First-principles data

low-density a-InGaZnO$_4$ (ρ = 4.75 g/cm³), O atom (bonded to 1 In and 2 Ga; 3.34 Å from the defect) at an O vacancy (charge 0; the missing O was bonded to 1 In, 1 Ga and 2 Zn; nearest metals Zn at 2.1 Å, Ga at 2.2 Å, In at 2.3 Å, Zn at 2.4 Å and Zn at 3.0 Å)
functional: HSE06 on r2SCAN geometries
remark: such values missed their lab check; a learned potential made the glass
quadrupole coupling C_Q of ¹⁷O: 6.33 MHz

amorphous SiO$_2$ surface with an OH density of 4.1 nm⁻², reaction [C2H3O2]* + Mo(NtBu)2(NMe2)2 → NMe2* + [C2H3O2]Mo(NtBu)2(NMe2) (Mo(NtBu)2(NMe2)2 = bis(tert-butylimido)bis(dimethylamido)molybdenum) at a full inhibitor layer of acetic acid (bound by AcOH + OH* → C2H3O2* + H2O; 3.4 per nm²), less one molecule per cell,, in-plane cell area 1.45 nm²
functional: rev-vdW-DF2//r2SCAN+rVV10
remark: not checked against measurements; an unconfirmed saddle; one patch of a glass that a learned potential made; the slab has a lower form
transition-state energy (relative to the separated reactants): 0.14 eV
activation barrier (from the adsorbed state): 0.95 eV